Task: estimate the PET-OMat-S (machine-learned potential) result for Nb2Co3Sn2 (R3m) (remark: without LO-TO splitting).
Answer: highest Γ-point phonon frequency 222 cm^-1